Calculated properties

formula	case	method	remark	Gibbs energy barrier at 25 °C (largest rise from the reactants or any minimum reached first) [kJ/mol]	log10 of the Eyring rate per bond in s⁻¹ (25 °C, 1 mol/L of etchant)
aqueous oxidation of the Si-Sb bond of SiH2(OH)-SbH2 (a cluster model of antimony-doped silicon) by peracetic acid	3 more waters included explicitly, 1 mol dm⁻³ etchant, oxidation proceeds stepwise	r2SCAN-D4/SMD//B3LYP-D4	this method missed its lab check; B3LYP-D4 and ωB97M-V disagree, so the saddle may be misplaced	83.5	-1.8